gaseous SnBrI, name: bromoiodotin; ωB97M-V without VV10//ωB97X-D3(BJ) (remark: not checked against measurements); orientationally averaged static electronic polarizability 15.2 Å³
gaseous IrH2F, name: fluorodihydridoiridium; ωB97M-V without VV10//ωB97X-D3(BJ) (remark: not checked against measurements); orientationally averaged static electronic polarizability 5.71 Å³